Simulation summary

Calculations on BaHfO6PbZr (Pmmm, orthorhombic) with MACE-MPA-0+D3(BJ) (machine-learned potential) yield a maximum zone-centre phonon frequency ω_max of the modelled cell of 767.1 cm-1.

With RPBE, we obtain for a (110) surface slab of AlSb (~9 Å thick, outermost Sb replaced by P) a calculated band gap of 0.84 eV.

With GGA-PBEsol, we obtain for the (100) facet of IrO4W (Cmmm, orthorhombic) (slab thickness = 9.8 Å) an average nearest-neighbor distance of 1.938 Å, a slab thickness d between the centres of the outermost atoms of 9.269 Å and a shortest interatomic distance d_min of 1.812 Å.

With GGA-PBE, we obtain for Ta substituting for Mo in C2MoSi (P63mc, hexagonal) (12.5% Ta doping) a unit-cell parameter a of 3.125 Å, a c-axis lattice parameter of 11.18 Å, a ⟨dNN⟩ (dopant site, 4-fold coordination) of 2.108 Å and a volume change per atom of 0.697 %.

Calculations on the (010) facet of Al6AsP2Sb3 (Cm, monoclinic) (slab thickness = 18.6 Å) with PBE0@PBE yield an electron affinity (EA) of 3.83 eV.

Calculations on a nanosheet of ordered In0.5Ga0.5Se (P63mc, hexagonal) (1L) with r²SCAN+D4 yield a cleavage energy of 0.22 J m⁻².

With PBE+D3, we obtain for CaBe2AsP (C2/m) a mean atomic volume of 16.4 Å^3/atom.

Calculations on the (010) facet of Ge2Pt (Pnnm, orthorhombic) (slab thickness = 9.3 Å) with optB88-vdW yield a workfunction of 4.65 eV.